First-principles data

HSE06 on r2SCAN+rVV10 geometries gives an unsupported 6-cation-layer Hf$_{0.5}$Zr$_{0.5}$O$_{2}$ (100) slab cleaved from the centrosymmetric orthorhombic Pbcn phase (planes indexed in a 4.9 × 5.7 × 5.2 Å lattice, alternating hafnium and zirconium planes, 2 F replacing oxygen at each of 1 site(s) per 30 Å² per face) (remark: not checked against measurements; the k-mesh can miss a band edge) an average bulk-based EA of the two surfaces of 3.19 eV.